First-principles data

Compound & Symmetry & Case & Theory & E$_{vac}$ − E$_{F}$ [eV] \\
\hline
Ag1 Cu1 Sn1 & I4/mmm & (001) face, 19.2 Å thick layer & PBEsol & 4.32 \\
niobium phosphide (NbP) & I4$_{1}$md & (110) face, 5.9 Å thick layer & PBE & 3.89 \\
Ir1 Si2 Ti1 & Pmc2$_{1}$ & (010) face, 14.0 Å thick layer & r2SCAN+rVV10 & 4.79 \\
Ca1 H2 O2 & - & neutral $\mathrm{Va_{Ca}}$ defect in a sheet, 35-atom host supercell & PBE & 5.60 \\